Computed values

Hf4MnPd3 (P4/mmm) was studied in GGA-PBEsol, where its bulk modulus B0 equals 169 GPa.

Sc2AlN3 (Cm) was studied in MACE-MPA-0 (machine-learned potential), where its bulk modulus B0 equals 142 GPa.

Within PET-OMat-S (machine-learned potential), Ca5Ga4Ge (P4/mmm) (remark: doubtful: it relaxed to a cell whose proportions differ from the given one's by over 8%) is found to have a bulk modulus B0 of 38 GPa.

CaNiGe2 (Cmcm) was studied in r2SCAN meta-GGA, where its bulk modulus B0 equals 85 GPa.

Au3Ag7 (C2/m) was studied in GGA-PBEsol, where its bulk modulus B0 equals 136 GPa.

Within PET-OMat-S (machine-learned potential), Cu8Ga (I4/mmm) is found to have a bulk modulus B0 of 134 GPa.

Within BEEF-vdW, V2CoMg (F-43m) is found to have a bulk modulus B0 of 127 GPa.

Within EAM (force field), Au3Pd (I4/mmm) is found to have a bulk modulus B0 of 173 GPa.